Simulation summary

Q: What does GW (G0W0@r2SCAN) give for CuSi<sub>2</sub>P<sub>3</sub> [Cc]?
A: The calculated E<sub>g</sub> is 1.05 eV.

Q: What does r2SCAN+U give for Y<sub>2</sub>CoFeO<sub>6</sub> [C2/m]?
A: The modulus of rigidity is 70.8 GPa, the elastic modulus (E) is 189 GPa, the Poisson ratio is 0.33, the density is 5.97 g/cm3, the hydrostatic bulk modulus is 182 GPa and the universal anisotropy index A^U is 1.2.